Formula	Space group	Functional	Remark	Magnetic moment [Bohr magnetons per atom]
GeSc2Te	R-3m, No. 166	DFT (r2SCAN)	-	0.0
LiMg4CrF12	P21212	DFT (r2SCAN)	the magnetic order is undecided	0.2
BeN3PZn	Pna2_1, No. 33	DFT (r2SCAN)	-	0.0
Cd4GeMg4Se16Zn7	P-4, No. 81	HSEsol	-	0.0